DFT results

At the r2SCAN molecular dynamics level, one impact of a neutral 14.3 eV Xe atom on bare Pt(111) (incident at 45° from the normal, on a line that passes 1.63 Å from Pt at the top and 1.95 Å from Pt at the top, slab at 0 K) (remark: not checked against measurements; one trajectory, not a mean) shows a kinetic energy of the scattered Xe of 6.46 eV, a reflected Xe energy as a percentage of its incident energy of 45.1 %, an angle of reflection θ$_{r}$ of Xe relative to the normal of 40 degrees and a θ$_{scat}$ of reflected Xe (measured from the incident direction) of 95 degrees.